[PET-OMAD-S (machine-learned potential)] Ag9Cu in C2/m: lowest Γ-point phonon frequency excluding acoustic modes (imaginary reported as negative) = 68.25 cm^-1
[DFT-PBEsol] Mg3La3Au2In in P-62m: lowest Γ-point phonon frequency excluding acoustic modes (imaginary reported as negative) = 67.81 cm^-1
[PET-OMat-S (machine-learned potential)] PtRh2V in Ama2: lowest Γ-point phonon frequency excluding acoustic modes (imaginary reported as negative) = 59.45 cm^-1
[DFT-r2SCAN] SrCuMnSe3 in P21/m: lowest Γ-point phonon frequency excluding acoustic modes (imaginary reported as negative) = 39.54 cm^-1
[PET-OMat-S (machine-learned potential)] Pd4AuCu in P4/mmm: lowest Γ-point phonon frequency excluding acoustic modes (imaginary reported as negative) = 60.89 cm^-1
[MEAM (force field)] CoFeMn2 in I4/mmm: lowest Γ-point phonon frequency excluding acoustic modes (imaginary reported as negative) = 158.1 cm^-1
[PET-OMat-S (machine-learned potential)] Mo3Ta2Ti in P4/mmm: lowest Γ-point phonon frequency excluding acoustic modes (imaginary reported as negative) = 57.99 cm^-1
[DFT-PBEsol] Au2Cu3 in Immm: lowest Γ-point phonon frequency excluding acoustic modes (imaginary reported as negative) = 64.73 cm^-1
[DFT-PBEsol] Pt3Cu2 in P-3m1: lowest Γ-point phonon frequency excluding acoustic modes (imaginary reported as negative) = 40.04 cm^-1
[DFT-PBEsol] AlCu4Pt3 in R3m: lowest Γ-point phonon frequency excluding acoustic modes (imaginary reported as negative) = 31.78 cm^-1
[DFT-PBEsol] CaGaPt2Si in P4/nmm: lowest Γ-point phonon frequency excluding acoustic modes (imaginary reported as negative) = 55.12 cm^-1
[PET-OMat-S (machine-learned potential)] Ba4CaZn in P4/mmm: lowest Γ-point phonon frequency excluding acoustic modes (imaginary reported as negative) = 24.46 cm^-1
[DFT-PBEsol] Al4CoIrNi2 in I4mm: lowest Γ-point phonon frequency excluding acoustic modes (imaginary reported as negative) = 136.7 cm^-1
[SevenNet-l3i5 (machine-learned potential)] Ti2Co7 in Fmmm: lowest Γ-point phonon frequency excluding acoustic modes (imaginary reported as negative) = 83.82 cm^-1
[DFT-PBEsol] LaMg2Zn2 in I4/mmm: lowest Γ-point phonon frequency excluding acoustic modes (imaginary reported as negative) = 95.31 cm^-1
[SevenNet-l3i5 (machine-learned potential)] Ta3Nb4 in I4/mmm: lowest Γ-point phonon frequency excluding acoustic modes (imaginary reported as negative) = 39.66 cm^-1
[DFT-PBEsol] Ag2GaGeSr in I4mm: lowest Γ-point phonon frequency excluding acoustic modes (imaginary reported as negative) = 50.19 cm^-1
[DFT-PBEsol] MgNb2S4 in Pnnm: lowest Γ-point phonon frequency excluding acoustic modes (imaginary reported as negative) = 58.07 cm^-1
[rVV10] MnS4Ti in P2/m: lowest Γ-point phonon frequency excluding acoustic modes (imaginary reported as negative) = -88.54 cm^-1
[DFT-PBEsol] GaIr2Zn in P4/mmm: lowest Γ-point phonon frequency excluding acoustic modes (imaginary reported as negative) = 97.02 cm^-1
[PET-MAD-S 1.6+D3(BJ) (machine-learned potential)] F6RaSn in R-3: lowest Γ-point phonon frequency excluding acoustic modes (imaginary reported as negative) = 81.70 cm^-1
[MACE-MPA-0 (machine-learned potential)] AgCu2Mg3 in P4/mmm: lowest Γ-point phonon frequency excluding acoustic modes (imaginary reported as negative) = 81.37 cm^-1
[PET-OMAD-S (machine-learned potential)] Hf3InTi2 in Cmmm: lowest Γ-point phonon frequency excluding acoustic modes (imaginary reported as negative) = 93.62 cm^-1
[PET-OMat-S (machine-learned potential)] C4Mo3Ta3 in P4mm: lowest Γ-point phonon frequency excluding acoustic modes (imaginary reported as negative) = 51.68 cm^-1
[MACE-MPA-0 (machine-learned potential)] Co6Cu in C2/m: lowest Γ-point phonon frequency excluding acoustic modes (imaginary reported as negative) = 124.7 cm^-1
[DFT-PBEsol] Ag2InSr2 in C2/c: lowest Γ-point phonon frequency excluding acoustic modes (imaginary reported as negative) = 60.74 cm^-1
[DFT-PBEsol] Ge4La2PdRh in Amm2: lowest Γ-point phonon frequency excluding acoustic modes (imaginary reported as negative) = 58.30 cm^-1
[DFT-PBEsol] Ca2CuPd2 in Immm: lowest Γ-point phonon frequency excluding acoustic modes (imaginary reported as negative) = 83.59 cm^-1
[DFT-PBEsol] BRh6Zn5 in Immm: lowest Γ-point phonon frequency excluding acoustic modes (imaginary reported as negative) = 59.47 cm^-1
[PET-OMat-S (machine-learned potential)] Al7Au2Sr3 in R-3m: lowest Γ-point phonon frequency excluding acoustic modes (imaginary reported as negative) = 62.65 cm^-1
[DFT-PBEsol] Pt4Rh in I4/m: lowest Γ-point phonon frequency excluding acoustic modes (imaginary reported as negative) = 101.9 cm^-1
[MACE-MPA-0 (machine-learned potential)] NiBiTe in Pmn21: lowest Γ-point phonon frequency excluding acoustic modes (imaginary reported as negative) = 58.56 cm^-1